formula, system, method, remark, kinetic energy of the remaining atoms at the end of the simulation (80 fs) [eV], increase in potential energy at the end of the 80 fs run [eV], "dissipated energy E_diss from damping that mimics the surrounding solid (end of run, 80 fs) [eV]"
amorphous SiO2 with 1.4 free OH per nm², "one impact of a neutral 25 eV H atom, incident along the normal, aimed at a point 0.1 Å from the highest Si atom, on a line that passes 1.28 Å from O at the top and 1.96 Å from H 0.1 Å above the top, slab at 0 K", r²SCAN molecular dynamics, "the pseudopotentials make the closest collision's repulsion too low; one trajectory, not a mean; a learned potential made the glass", 1.56, 1.44, 0.02